First-principles data

At the DFT-LDA level, AlN:As (wurtzite, 4.17% of anion sites substituted) (unstrained Al<sub>48</sub>N<sub>46</sub>As<sub>2</sub> supercell) shows a static permittivity perpendicular to c (at fixed strain) of 8.57 and a static permittivity along c (at fixed strain) of 10.43.